formula  space group  functional  mixing enthalpy with respect to P4/mmm CoPt and P4/mmm NiPt [meV atom⁻¹]
CoNi$_3$Pt$_4$  I4/mmm  GGA-PBEsol  3.571